{"formula": "Ta₅Fe", "sg": "P4/mmm, tetragonal", "case": "-2.4% (100) biaxial strain", "xc": "LDA", "net moment [μB/atom]": 0.03}